Computed values

PBEsol gives AlNi5 in Cmmm a magnetic moment per atom of 0.2 μB/atom.
TPSS gives Hf4GaO8 in F-43m a N(E) within ~0.4 eV of EF of 0.230 states/eV per atom.
r2SCAN predicts that NbCr8 in I4/mmm has a N(E) within ~0.2 eV of EF of 0.587 states/eV per atom.
HSE06 gives ZrTiGe2O8 in I-4 a unit cell dimension a of 4.770 angstrom, a lattice constant c of 10.42 angstrom, a ρ_calc of 5.778 g/cm3, a mean nearest-neighbour (NN) spacing of 1.817 angstrom, a minimum first-shell coordination distance d_min of Zr of 2.095 angstrom and a longest Zr bond length in the first coordination shell of 2.279 angstrom.